Q: What does r2SCAN on r2SCAN+rVV10 geometries give for P-substituted 2H-MoSe₂ (P63/mmc, 2.08% of Se replaced, N_P = 6.7×10²⁰ cm⁻³) (bulk layered phase, periodic dopants (q = 0), cell fixed to the undoped r2SCAN+rVV10 lattice) (remark: the same calculation in HSE06 missed its lab check)?
A: The change in m_opt with SOC relative to without SOC (undoped host, RBA, matched hole density) is 0.0 %.

Q: What does r²SCAN give for Si (Fd-3m) with Sb on 0.781% of the Si sites (3.9×10²⁰ cm⁻³) (periodic array of neutral dopants, at the undoped r2SCAN lattice) (remark: the same calculation in HSE06 missed its lab check)?
A: The change in optical m* on switching on spin-orbit coupling for the pristine host in the rigid-band approximation (RBA) at the same n-type carrier density is 0.0 %.